First-principles data

compound; symmetry; method; result
C18H2BrClF10; P-1; r2SCAN+rVV10; "mean Bader charge (C) 0.37 e; mean Bader charge (H) 0.10 e; mean Bader charge (Br) -0.05 e; mean Bader charge (Cl) -0.19 e; mean Bader charge (F) -0.67 e"
Be3Mn4Si3O12Se; P-43n, cubic; r2SCAN+U; "mean Bader charge (Be) 1.77 e; mean Bader charge (Mn) 1.46 e; mean Bader charge (Si) 3.32 e; mean Bader charge (O) -1.66 e; mean Bader charge (Se) -1.21 e"